DFT results

Formula  Symmetry  Case  Method  Result
trigonal Ni9HfTi8  P31m  -  WC  calculated energy band gap 0.00 eV
MgYAu2  P4/mmm  (110) surface, 9.6 Å film  r2SCAN meta-GGA  E_surf 0.90 J/m2